First-principles data

| compound | system | theory | remark | r(O–O) [angstrom] | highest harmonic vibrational frequency of the defect atoms (host fixed) [1/cm] | average Bader effective charge of the O in question [e] |
|---|---|---|---|---|---|---|
| interstitial O2 in a-InGaZnO4 (cooling rate 3 K/ps) | charge -1, as a superoxide ion, with O bonded to In at 2.25 Å, In at 2.38 Å, and O bonded to Zn at 2.48 Å, In at 2.50 Å | r2SCAN meta-GGA | a learned potential made the glass | 1.316 | 1176 | -0.39 |
| interstitial O in amorphous In-Zn oxide (In:Zn = 1:3) | charge 0, as a peroxide ion, with O bonded to Zn at 1.99 Å, In at 2.20 Å, In at 2.52 Å, and O bonded to Zn at 1.95 Å, In at 2.14 Å | r2SCAN meta-GGA | a learned potential made the glass | 1.491 | 873 | -0.71 |